Calculated properties

ScGaO3 (P63cm)
functional: r²SCAN
atomic volume: 10.9 Å^3/atom